Simulation summary

formula & space group & case & theory & remark & result \\
\hline
gaseous Ta(OH) & - & - & PBE0-D3(BJ) & spin-orbit coupling is treated only roughly & dipole moment 1.93 D; HOMO energy -4.80 eV; calculated HOMO-LUMO gap 2.95 eV; zero-point energy 28.8 kJ/mol; standard entropy at 298 K 260 J/(mol K); harmonic wavenumber of the strongest infrared band 3974 cm-1 \\
hydrogenated amorphous silicon carbonitride (SiCN:H) with 39% H (modelled as Si36N22C28H54) & - & one HF molecule, at one cell's bottleneck, centred 2.02 Å from the nearest atom of the undisturbed glass, closest contact H to H 1.86 Å & r2SCAN on r2SCAN+rVV10 geometries & not checked against measurements; the glass is a bond-switching model; for the intact gas, which may also react with the glass; a lower path may be missing & barrier to permeation (highest point of the easiest path through the glass, relative to the free gas) -0.08 eV; barrier to diffusion (highest point of the easiest path through the glass, relative to the lowest site) 0.51 eV \\
individual Mg atom on a free-standing 1H-TaS2 monolayer in which O occupies one S site of the upper S plane & - & - & r2SCAN+rVV10 on rev-vdW-DF2 geometries & this method missed its lab check; noisy, as this method makes the sheet falsely magnetic & binding energy (at its deepest site, against the free atom, positive if bound) 3.19 eV; energy relative to the free atom (at the transition state for passing through) 0.62 eV; energy relative to an adatom on the pristine sheet (at its deepest site) -0.52 eV; energy relative to an adatom on the pristine sheet (at the transition state for passing through) 3.29 eV \\
hcp Ru(0001) / D513 Pd2Al3(11-20) junction & - & listed from the bottom up, matched at 12:2 surface cells, strained by up to 2.4%, close-packed rows parallel & PBEsol & the same calculation in r2SCAN missed its lab check; an idealized interface & work of adhesion (between the lower Ru and the upper Pd2Al3) 3.77 J/m² \\
restructured surface of fluorine-containing amorphous SiO2 following uptake of 2.8 HF per nm² & - & removal of one surface atom as H2O(g), 1.45 nm² cell & HSE06//r2SCAN+rVV10 & not checked against measurements; a rebuilt layer, which a real surface needn't reach; an upper bound; one patch of a glass that a learned potential made & removal energy (at the easiest site found, with any ligands taken from the surface) 0.38 eV \\
bixbyite indium oxide & #206 & germanium at the indium position (Ge_{In}), in its lowest form at each charge & DD-r2SCAN & not checked against measurements & relaxation volume (charge +1, Fermi level at the valence band top) -10.4 Å³; relaxation volume (charge +1, Fermi level at the conduction band bottom) -4.7 Å³; slope of the formation energy with tensile biaxial strain in the (001) plane (charge +1, Fermi level at the valence band top) 120 meV/%; slope of the formation energy with tensile strain under uniaxial stress along [110] (charge +1, Fermi level at the valence band top, minimum over orientations) 23 meV/%; slope of the formation energy with tensile strain under uniaxial stress along [110] (charge +1, Fermi level at the valence band top, maximum over orientations) 60 meV/% \\
CH2CCC adsorbed on Co/Si-terminated CoSi(100) & - & - & r2SCAN+rVV10//rev-vdW-DF2 & the same calculation in rev-vdW-DF2 missed its lab check; the slab's lower magnetic state isn't used & formation energy (against CH4(g) and H2(g)) 6.17 eV \\
gold (Au) & #225 & in shear on (001) along [100], other stresses relaxed & r²SCAN & - & volume change (at 1.4% shear strain) 0.0 %; volume change (at 3.5% shear strain) 0.1 %; volume change (at 4.4% shear strain) 0.1 %; volume change (at 5.2% shear strain) 0.2 %; volume change (at 5.9% shear strain) 0.2 %; volume change (at 6.5% shear strain) 0.3 % \\